Simulation summary

formula, system, theory, remark, result
α-quartz SiO2(0001) with 9.7 geminal silanols per nm², "C atom (in CH2; bonded to 2 H, and to O and Si of the surface) of reacted CH2 (turned into CH3O (with OH from the slab, on Si)), coverage 0.70 per nm²", r2SCAN on r2SCAN+rVV10 geometries, other products may be lower, "atoms-in-molecules (AIM) charge on C in the ground state -0.16 e; Bader charge on C in the core-hole state, including the charge of the hole -0.86 e; number of electrons gained by the adsorbate on core-hole formation from Bader analysis, which overestimates the charge transfer 0.71"
0.25 ML O(hcp)/Ru(0001)-(2×2), "C atom (bonded to 3 H and C) of intact adsorbed MeCHO, adsorbed at a surface density of 0.99 × 10¹⁴ per cm²", r2SCAN on r2SCAN+rVV10 geometries, the hole is probably overscreened in this small cell, "Bader charge on C in the core-hole state, including the charge of the hole -1.10 e; number of electrons gained by the adsorbate on core-hole formation from Bader analysis, which overestimates the charge transfer 0.63"
pristine (-111) facet of m-HfO2, "C atom (bonded to 2 H and 2 C; one of 2 alike) of intact adsorbed Ru(EtCp)2, adsorbed at a surface density of 0.76 × 10¹⁴ per cm²", r2SCAN on r2SCAN+rVV10 geometries, -, "atoms-in-molecules (AIM) charge on C in the ground state 0.09 e; Bader charge on C in the core-hole state, including the charge of the hole -1.07 e; number of electrons gained by the adsorbate on core-hole formation from Bader analysis, which overestimates the charge transfer 0.08; initial-state ΔBE(C 1s) range across like atoms (max − min) 0.24 eV"
bare Mo(110), "C atom (in C6H6N; bonded to H and 2 C, and to Mo of the surface; C-C 1.43 to 1.46 Å, C-surface Mo 2.25 Å; one of 2 alike) of the adsorbed product of the step aniline → NHPh* + H* (aniline dissociates at a bond to H), coverage 0.89 per nm²", r2SCAN on r2SCAN+rVV10 geometries, the product may have lower forms, "atoms-in-molecules (AIM) charge on C in the ground state -0.19 e; Bader charge on C in the core-hole state, including the charge of the hole -1.27 e; number of electrons gained by the adsorbate on core-hole formation from Bader analysis, which overestimates the charge transfer 0.86; initial-state ΔBE(C 1s) range across like atoms (max − min) 0.23 eV"
adsorbate-free Si(100) with buckled Si-Si dimers in a p(2×2) arrangement, "C atom (bonded to 3 H and C; one of 2 alike) of intact adsorbed HNEt2, adsorbed at a surface density of 0.85 × 10¹⁴ per cm²", r2SCAN on r2SCAN+rVV10 geometries, -, "atoms-in-molecules (AIM) charge on C in the ground state 0.02 e; Bader charge on C in the core-hole state, including the charge of the hole -1.09 e; number of electrons gained by the adsorbate on core-hole formation from Bader analysis, which overestimates the charge transfer 0.16; initial-state ΔBE(C 1s) range across like atoms (max − min) 0.08 eV"